| crystal | symmetry | system | method | remark | result |
|---|---|---|---|---|---|
| amorphous In-Ga-Zn oxide (In:Ga:Zn = 1:1:2) | - | Zn atom (neighbours O at 1.99, 2.03, 2.03 and 2.05 Å; H at 2.02 Å; nearest metal Zn at 2.87 Å; 2.02 Å from the defect) at an O vacancy holding one H (charge 0; as H on metal; the missing O was bonded to 1 In, 1 Ga and 2 Zn; nearest metals In at 1.6 Å, Zn at 2.3 Å, Zn at 2.4 Å, Ga at 2.4 Å and Ga at 3.5 Å) | HSE06 on r2SCAN geometries | not checked against measurements; a learned potential made the glass; the isotropic part lacks core polarization; this form is never the stable one in HSE06 | isotropic ⁶⁷Zn hyperfine coupling 16.1 MHz; principal ⁶⁷Zn hyperfine value (smallest in size) 14.2 MHz; principal ⁶⁷Zn hyperfine value (middle in size) 15.3 MHz; principal ⁶⁷Zn hyperfine value (largest in size) 18.6 MHz |
| interstitial boron at the coincidence boundary between NiAl(110) and the O-terminated (0001) surface of α-quartz SiO2 | - | one impurity atom per 1.74 nm², near-coincidence match of 15:8 surface cells, in-plane rotation 30°, misfit accommodated by straining SiO2 2.9% and 0.8% | r²SCAN | this method missed its lab check; an idealized interface, with no sites tried inside the SiO2; the partner has distorted; may depend strongly on the coverage; on the faces it's nearly two separate defects; the fracture surfaces are metastable; the conductor would break within itself first; the bare oxygen-rich face may have a lower form | Rice-Wang change in the work of separation per solute atom (negative if embrittling) (solute on the NiAl fracture surface) 0.19 eV |
| fluorinated monoclinic HfO2(-111) with a surface F density of 18.3 × 10¹⁴ cm⁻² | - | surface Hf atom (bonded to 3 O and 4 F, and to S of the adsorbate; 2.1 Å below the adsorbate-free surface's top heavy atom) beside intact adsorbed MeSH, 0.76 nm⁻² coverage | PBEsol ΔSCF on r2SCAN+rVV10 geometries | its lab check passed, but had no case like this; the surface is metastable, as it has a lower form; a bond of the surface opens; less sure for a transition metal in a compound | core-level Hf 4f7/2 binding-energy shift (relative to the substrate's own line) 0.84 eV |
| cubic carbon | Fd-3m | substitutional Ge on the C site at the interstitial-type Frank partial dislocation, Burgers vector 1/3⟨111⟩, line along ⟨110⟩, fault plane (111), core structure: 5/7 ring, with every atom fourfold, one defect per 10.1 Å of line | r²SCAN | - | distance from Ge to its nearest atom (in the bulk, charge 0) 1.77 Å; Löwdin charge of Ge (in the bulk, charge 0) 1.05 e; relaxation volume (in the bulk, charge 0) 11.0 Å³ |